Task: estimate the DFT (LDA) result for AlCo3W2 (space group P4/mmm, No. 123).
Answer: average DOS within approximately ±0.2 eV of the Fermi level 0.503 states/eV per atom